DFT results

crystal; case; method; remark; result
α-cristobalite SiO2(101) with 4.9 single silanols per nm²; "band of the symmetric Si-C stretch of CH3 bonded to Si (mixed with the symmetric Si-O stretch of O bonded to two Si; one mode per cell) at the reacting site before the step O-SiMe3* + AlMe3 → O-AlMe2* + SiMe4 (earlier: SiMe3(NMe2) binds at O-H and loses NMe2 as HNMe2), 1.6 nm² cell"; rev-vdW-DF2; -; avg. bond length (stretching bonds) 1.871 Å
a regular Al-O bond near the interface of amorphous Al2O3 on monolayer MoS2; 2.1 Å into the amorphous Al2O3 from interface 1, total charge 0, reaction: among the atoms of Al-O + HF, a step that breaks Al-O, Al-O, Al-O and O-H and forms Al-O, Al-O and O-H; HISS; "one path at one site in one model; a more direct path may be much lower; may include a change elsewhere in the stack; not checked against measurements"; "forward energy barrier 0.51 eV; E_TS − E_FS 0.87 eV"
dimethylamine adsorbed on clean IrO2(110); not dissociated, surface concentration 0.83E14 cm-2; vdW-DF2; the thin slab distorts; shortest interfacial N-Ir bond, adsorbate N to substrate Ir 2.19 Å
(0001) face of beta-Si3N4 bearing 6.0 OH and 6.0 NH species per square nanometre; Al atom (bonded to 2 C and Cl, and to O of the surface) of intact adsorbed AlMe2Cl, surface coverage 0.67 nm⁻²; PBEsol ΔSCF on r²SCAN+rVV10 geometries; "its lab check passed, but had no case like this; the surface is metastable, as it has a lower form; its calibration, in a metal, may not carry over; a bond of the surface opens"; Al 2p3/2 binding energy (referenced to the vacuum level of the adsorbate-free surface, calibrated to one measured line) 77.94 eV